DFT (PBEsol) gives the platinum interstitial (Pt_i) in theta-Al2O3 (C2/m, no. 12) (at the lowest point of the migration energy curve) (remark: not checked against measurements) a lowest eigenvalue of the elastic dipole tensor in charge state 0 (positive for lattice expansion) of 15.6 eV, a second-largest principal component of the elastic dipole tensor for charge state 0 (positive if the defect expands the lattice) of 23.7 eV and a largest principal value of the elastic dipole tensor in charge state 0 (positive for lattice expansion) of 30.3 eV. r2SCAN meta-GGA gives the sulfur-oxygen pair (S_Si–O_i) in diamond cubic Si (Fd-3m, no. 227) (ground-state configuration in each charge state) a lowest of the three principal elastic dipole components, charge +2, Fermi level pinned to the VBM (positive = lattice dilation) of 1.6 eV, an intermediate principal double-force moment of the defect (elastic dipole, positive = expansive), charge +2, Fermi level at the top of the valence band of 2.8 eV and a highest principal component of the elastic dipole tensor, P_max (charge state +2, Fermi level at the valence band maximum, positive for expansion of the host) of 15.9 eV. DD-r²SCAN gives the tin-zinc pair (SnIn–ZnIn) in bixbyite In2O3 (ground-state configuration in each charge state) (remark: not checked against measurements) a lowest eigenvalue of the elastic dipole tensor in charge state 0 (positive for lattice expansion) of -8.6 eV, a second-largest principal component of the elastic dipole tensor for charge state 0 (positive if the defect expands the lattice) of -6.7 eV and a largest principal value of the elastic dipole tensor in charge state 0 (positive for lattice expansion) of -5.5 eV. HSE06 hybrid DFT predicts that the gallium-gallium pair (GaSb–GaSb) in GaSb-I (ground-state configuration in each charge state) (remark: the pair may not be bound; not checked against measurements) has a lowest of the three principal elastic dipole components, charge -3, Fermi level pinned to the VBM (positive = lattice dilation) of -8.3 eV, an intermediate principal double-force moment of the defect (elastic dipole, positive = expansive), charge -3, Fermi level at the top of the valence band of -2.4 eV and a highest principal component of the elastic dipole tensor, P_max (charge state -3, Fermi level at the valence band maximum, positive for expansion of the host) of -1.9 eV. DD-r²SCAN gives the gallium-oxygen pair (Ga_Si–O_i) in 4H-SiC (ground-state configuration in each charge state) (remark: the pair may not be bound; not checked against measurements) a lowest of the three principal elastic dipole components, charge -1, Fermi level pinned to the VBM (positive = lattice dilation) of 12.3 eV, an intermediate principal double-force moment of the defect (elastic dipole, positive = expansive), charge -1, Fermi level at the top of the valence band of 13.2 eV and a highest principal component of the elastic dipole tensor, P_max (charge state -1, Fermi level at the valence band maximum, positive for expansion of the host) of 38.6 eV. DD-r²SCAN predicts that interstitial Fe in monoclinic HfO2 (P21/c) (in its lowest form at each charge) (remark: the supercell may bias an open shell's anisotropy; not checked against measurements) has a lowest of the three principal elastic dipole components, charge +1, Fermi level pinned to the VBM (positive = lattice dilation) of 1.5 eV, an intermediate principal double-force moment of the defect (elastic dipole, positive = expansive), charge +1, Fermi level at the top of the valence band of 9.3 eV and a highest principal component of the elastic dipole tensor, P_max (charge state +1, Fermi level at the valence band maximum, positive for expansion of the host) of 14.4 eV. HSE06 hybrid DFT predicts that Mo on Sn's site in rutile SnO2 (P42/mnm) (in its lowest form at each charge) (remark: the supercell may bias an open shell's anisotropy; not checked against measurements) has a lowest eigenvalue of the elastic dipole tensor in charge state 0 (positive for lattice expansion) of -3.2 eV, a second-largest principal component of the elastic dipole tensor for charge state 0 (positive if the defect expands the lattice) of -2.5 eV and a largest principal value of the elastic dipole tensor in charge state 0 (positive for lattice expansion) of -1.0 eV. DD-r²SCAN predicts that the silicon-tantalum pair (SiZr–TaZr) in monoclinic ZrO2 (ground-state configuration in each charge state) (remark: not checked against measurements) has a lowest of the three principal elastic dipole components, charge +1, Fermi level pinned to the VBM (positive = lattice dilation) of -22.6 eV, an intermediate principal double-force moment of the defect (elastic dipole, positive = expansive), charge +1, Fermi level at the top of the valence band of -4.2 eV and a highest principal component of the elastic dipole tensor, P_max (charge state +1, Fermi level at the valence band maximum, positive for expansion of the host) of -1.3 eV. r2SCAN meta-GGA predicts that the iron-magnesium pair (FeGa–MgGa) in wurtzite GaN (P63mc, no. 186) (ground-state configuration in each charge state) (remark: not checked against measurements) has a lowest eigenvalue of the elastic dipole tensor in charge state 0 (positive for lattice expansion) of -0.4 eV, a second-largest principal component of the elastic dipole tensor for charge state 0 (positive if the defect expands the lattice) of 4.1 eV and a largest principal value of the elastic dipole tensor in charge state 0 (positive for lattice expansion) of 5.6 eV. DD-r²SCAN gives Ir on Ge's site in rutile GeO2 (P42/mnm) (in its lowest form at each charge) (remark: the supercell may bias an open shell's anisotropy; not checked against measurements) a lowest eigenvalue of the elastic dipole tensor in charge state 0 (positive for lattice expansion) of 5.8 eV, a second-largest principal component of the elastic dipole tensor for charge state 0 (positive if the defect expands the lattice) of 7.4 eV and a largest principal value of the elastic dipole tensor in charge state 0 (positive for lattice expansion) of 15.1 eV. DD-r²SCAN predicts that the hafnium-hydrogen pair (Hf_La–H_i) in A-La2O3 (ground-state configuration in each charge state) (remark: not checked against measurements) has a lowest of the three principal elastic dipole components, charge +2, Fermi level pinned to the VBM (positive = lattice dilation) of -4.7 eV, an intermediate principal double-force moment of the defect (elastic dipole, positive = expansive), charge +2, Fermi level at the top of the valence band of -0.5 eV and a highest principal component of the elastic dipole tensor, P_max (charge state +2, Fermi level at the valence band maximum, positive for expansion of the host) of 4.8 eV. r2SCAN meta-GGA gives the silver-vacancy pair (AgZn–VS) in zinc-blende ZnS (ground-state configuration in each charge state) (remark: not checked against measurements) a lowest of the three principal elastic dipole components, charge -1, Fermi level pinned to the VBM (positive = lattice dilation) of -13.6 eV, an intermediate principal double-force moment of the defect (elastic dipole, positive = expansive), charge -1, Fermi level at the top of the valence band of -10.9 eV and a highest principal component of the elastic dipole tensor, P_max (charge state -1, Fermi level at the valence band maximum, positive for expansion of the host) of -10.9 eV. DD-r²SCAN gives the sulfur-zinc pair (S_O–Zn_i) in wurtzite ZnO (P63mc, no. 186) (ground-state configuration in each charge state) (remark: not checked against measurements) a lowest of the three principal elastic dipole components, charge +2, Fermi level pinned to the VBM (positive = lattice dilation) of 23.8 eV, an intermediate principal double-force moment of the defect (elastic dipole, positive = expansive), charge +2, Fermi level at the top of the valence band of 25.5 eV and a highest principal component of the elastic dipole tensor, P_max (charge state +2, Fermi level at the valence band maximum, positive for expansion of the host) of 26.8 eV. r2SCAN meta-GGA predicts that a chromium-vacancy complex (CrNb–VNb) in body-centered cubic Nb (at the lowest point of the migration energy curve) (remark: the same calculation in PBEsol missed its lab check) has a lowest principal value of the force dipole tensor (positive when it dilates the crystal) of -13.8 eV, a second-largest principal component of the elastic dipole tensor (positive if the defect expands the lattice) of -13.8 eV and a largest eigenvalue of the defect force-dipole tensor (positive when the defect expands the lattice) of -11.7 eV. DFT (PBEsol) predicts that a palladium-vacancy complex (PdTa–VTa) in Ta (Im-3m, no. 229) (at the lowest point of the migration energy curve) (remark: this method missed its lab check) has a lowest principal value of the force dipole tensor (positive when it dilates the crystal) of -15.3 eV, a second-largest principal component of the elastic dipole tensor (positive if the defect expands the lattice) of -15.3 eV and a largest eigenvalue of the defect force-dipole tensor (positive when the defect expands the lattice) of -14.2 eV. HSE06 hybrid DFT predicts that the carbon-nitrogen pair (CGe–NGe) in diamond-cubic Ge (Fd-3m, no. 227) (ground-state configuration in each charge state) has a lowest of the three principal elastic dipole components, charge -2, Fermi level pinned to the VBM (positive = lattice dilation) of -17.4 eV, an intermediate principal double-force moment of the defect (elastic dipole, positive = expansive), charge -2, Fermi level at the top of the valence band of -4.4 eV and a highest principal component of the elastic dipole tensor, P_max (charge state -2, Fermi level at the valence band maximum, positive for expansion of the host) of 4.2 eV. DD-r²SCAN predicts that the boron-gallium pair (BGa–GaAs) in zinc-blende GaAs (F-43m, no. 216) (ground-state configuration in each charge state) has a lowest of the three principal elastic dipole components, charge -1, Fermi level pinned to the VBM (positive = lattice dilation) of -12.1 eV, an intermediate principal double-force moment of the defect (elastic dipole, positive = expansive), charge -1, Fermi level at the top of the valence band of -6.7 eV and a highest principal component of the elastic dipole tensor, P_max (charge state -1, Fermi level at the valence band maximum, positive for expansion of the host) of -5.6 eV. HSE06 hybrid DFT predicts that S on N's site next to a vacancy of N in BN (F-43m) (in the lowest form on its migration path) (remark: the pair may not be bound; not checked against measurements) has a lowest of the three principal elastic dipole components, charge +2, Fermi level pinned to the VBM (positive = lattice dilation) of 11.2 eV, an intermediate principal double-force moment of the defect (elastic dipole, positive = expansive), charge +2, Fermi level at the top of the valence band of 25.1 eV and a highest principal component of the elastic dipole tensor, P_max (charge state +2, Fermi level at the valence band maximum, positive for expansion of the host) of 27.1 eV. HSE06 hybrid DFT gives the aluminum-fluorine pair (AlSc–FO) in cubic Sc2O3 (Ia-3, no. 206) (ground-state configuration in each charge state) (remark: the supercell may bias an open shell's anisotropy; not checked against measurements) a lowest eigenvalue of the elastic dipole tensor in charge state 0 (positive for lattice expansion) of -8.5 eV, a second-largest principal component of the elastic dipole tensor for charge state 0 (positive if the defect expands the lattice) of -5.3 eV and a largest principal value of the elastic dipole tensor in charge state 0 (positive for lattice expansion) of -4.5 eV. DD-r²SCAN gives Bi on Si's site in Si2N2O (Cmc21) (in its lowest form at each charge) (remark: the supercell may bias an open shell's anisotropy; not checked against measurements) a lowest eigenvalue of the elastic dipole tensor in charge state 0 (positive for lattice expansion) of 6.5 eV, a second-largest principal component of the elastic dipole tensor for charge state 0 (positive if the defect expands the lattice) of 10.1 eV and a largest principal value of the elastic dipole tensor in charge state 0 (positive for lattice expansion) of 22.6 eV. DD-r²SCAN gives the germanium-lithium pair (GeAl–LiAl) in wurtzite AlN (ground-state configuration in each charge state) (remark: the spin is unsure; not checked against measurements) a lowest of the three principal elastic dipole components, charge +1, Fermi level pinned to the VBM (positive = lattice dilation) of 2.1 eV, an intermediate principal double-force moment of the defect (elastic dipole, positive = expansive), charge +1, Fermi level at the top of the valence band of 5.4 eV and a highest principal component of the elastic dipole tensor, P_max (charge state +1, Fermi level at the valence band maximum, positive for expansion of the host) of 11.2 eV. HSE06 hybrid DFT predicts that Ga on Mg's site next to a vacancy of O in MgO (Fm-3m) (in its lowest form at each charge) (remark: not checked against measurements) has a lowest of the three principal elastic dipole components, charge +1, Fermi level pinned to the VBM (positive = lattice dilation) of -1.1 eV, an intermediate principal double-force moment of the defect (elastic dipole, positive = expansive), charge +1, Fermi level at the top of the valence band of 2.4 eV and a highest principal component of the elastic dipole tensor, P_max (charge state +1, Fermi level at the valence band maximum, positive for expansion of the host) of 2.4 eV. r2SCAN meta-GGA gives the sulfur-oxygen pair (S_O–O_i) in alpha-quartz SiO2 (ground-state configuration in each charge state) (remark: not checked against measurements) a lowest eigenvalue of the elastic dipole tensor in charge state 0 (positive for lattice expansion) of 2.7 eV, a second-largest principal component of the elastic dipole tensor for charge state 0 (positive if the defect expands the lattice) of 5.5 eV and a largest principal value of the elastic dipole tensor in charge state 0 (positive for lattice expansion) of 19.8 eV. DFT (PBEsol) predicts that a chromium-vacancy complex (CrAg–VAg) in Ag (Fm-3m, no. 225) (at the lowest point of the migration energy curve) (remark: a rival form or path lies close; this method missed its lab check) has a lowest principal value of the force dipole tensor (positive when it dilates the crystal) of -4.8 eV, a second-largest principal component of the elastic dipole tensor (positive if the defect expands the lattice) of -4.7 eV and a largest eigenvalue of the defect force-dipole tensor (positive when the defect expands the lattice) of -4.7 eV.